First-principles data

With r2SCAN+U, we obtain for CoSr2SbO6 in C2/m, No. 12 a slope of ln(magnetic moment) vs. ln(volume) of 0.01 and a bulk modulus under hydrostatic loading of 154 GPa.
With r2SCAN meta-GGA, we obtain for tau1-Al3Fe3Si2 a slope of ln(magnetic moment) vs. ln(volume) of 3.55 and a bulk modulus under hydrostatic loading of 148 GPa.
Calculations on Fe12Hf2P7 in P-6, No. 174 with r2SCAN meta-GGA yield a slope of ln(magnetic moment) vs. ln(volume) of 2.90 and a bulk modulus under hydrostatic loading of 192 GPa.
With r2SCAN meta-GGA, we obtain for AlCoFe4 in P4/mmm, No. 123 a slope of ln(magnetic moment) vs. ln(volume) of 0.61 and a bulk modulus under hydrostatic loading of 166 GPa.
With r2SCAN meta-GGA, we obtain for MgSc3O in Cm, No. 8 a slope of ln(magnetic moment) vs. ln(volume) of -0.49 and a bulk modulus under hydrostatic loading of 73.5 GPa.
Calculations on Ga8FeTb2 in P4/mmm, No. 123 with r2SCAN meta-GGA (remark: 4f moments left out) yield a slope of ln(magnetic moment) vs. ln(volume) of 1.61 and a bulk modulus under hydrostatic loading of 79.9 GPa.
Calculations on Ni2Ba2Si in R-3m, No. 166 with r2SCAN+rVV10 yield a slope of ln(magnetic moment) vs. ln(volume) of -1.37 and a bulk modulus under hydrostatic loading of 26.7 GPa.
Calculations on MgSc2La in Immm, No. 71 with r2SCAN meta-GGA yield a slope of ln(magnetic moment) vs. ln(volume) of 3.19 and a bulk modulus under hydrostatic loading of 39.6 GPa.
With r2SCAN meta-GGA, we obtain for Zr2Cr4Al3C3 in C2/c a slope of ln(magnetic moment) vs. ln(volume) of 2.99 and a bulk modulus under hydrostatic loading of 150 GPa.
Calculations on Pd3MnSr2As4 in P-4m2, No. 115 with r2SCAN meta-GGA yield a slope of ln(magnetic moment) vs. ln(volume) of 0.42 and a bulk modulus under hydrostatic loading of 86.1 GPa.
With r2SCAN meta-GGA, we obtain for Co2La2Ca in Cmmm, No. 65 a slope of ln(magnetic moment) vs. ln(volume) of -0.11 and a bulk modulus under hydrostatic loading of 22.6 GPa.
Calculations on Bi2IrTi6 in P-62m, No. 189 with r2SCAN meta-GGA yield a slope of ln(magnetic moment) vs. ln(volume) of 4.81 and a bulk modulus under hydrostatic loading of 107 GPa.